Q: What does r²SCAN give for Ag3Zn6GaB2O12 [I222]?
A: The theoretical density is 6.206 g cm⁻³, the nearest-neighbor distance averaged over all atoms is 1.792 Å, the lattice parameter a is 4.790 Å, the lattice parameter b is 7.824 Å, the c lattice constant is 14.27 Å and the average distance between B and its 4 nearest neighbours is 1.493 Å.

Task: estimate the r2SCAN+D3(BJ) result for Ga₂SrO₄ [No. 122].
Answer: computed maximum gap around the Fermi energy 3.557 eV and computed energy of the lowest unoccupied state relative to the highest occupied state 3.557 eV
Experimentally, Ga2SrO4 (phase not stated) has an optical gap of 4.7 eV (optical absorption).